DFT results

OH-terminated α-cristobalite SiO2(101) with 4.9 OH nm⁻² as single silanols, reaction O-SiMe(NMe2)2* + NH3 → O-SiMe(NH2)(NMe2)* + HNMe2 (co-reactant's ligand exchange; following O-H* + SiMe(NMe2)3 → O-SiMe(NMe2)2* + HNMe2; the grafted Si is bonded to one O of the surface), 1.63 nm² supercell
functional: RPBE//r2SCAN+rVV10
remark: not checked against measurements
reactant adsorption energy (negative if bound): -0.34 eV
reaction energy with reactants and products at infinite separation: -0.31 eV
reaction energy from separated reactants to separated products at the most favorable site found: -0.28 eV
E(adsorbed products before desorption) − E(separated reactants): -0.28 eV
desorption energy of the gas-phase product: -0.02 eV